Within r²SCAN, HfScGa4 in Pmmm (1 + 1 superlattice) is found to have a D_calc of 8.118 g cm⁻³, a mean nearest-neighbour distance of 2.623 angstrom, a length of lattice vector a of 3.266 angstrom, a lattice constant b of 4.260 angstrom, a lattice parameter c of 7.386 angstrom and a mean Sc–neighbor distance (14 nearest neighbors) of 2.997 angstrom.